DFT results

When AgTi3Te6 (R-3) is calculated with r²SCAN+rVV10, the mean net atomic charge of Ag from Bader analysis is 0.24 e, the mean net atomic charge of Ti from Bader analysis is 1.47 e and the mean net atomic charge of Te from Bader analysis is -0.78 e.